Calculated properties

Within r2SCAN meta-GGA, the NiInSb (110) surface in F-43m, cubic (6.6 Å slab) is found to have a density of states within about 0.2 eV of the Fermi level of 0.580 states/eV per atom.

Within DFT (PBEsol), FeZr2Si2 in P4/mbm, tetragonal is found to have a density of states within about 0.2 eV of the Fermi level of 0.574 states/eV per atom.